Simulation summary

BaSrCd2Bi2H2 [P4mm] (1 + 1 superlattice) was studied in mTASK (remark: doubtful), where its k (589 nm) equals 0.103.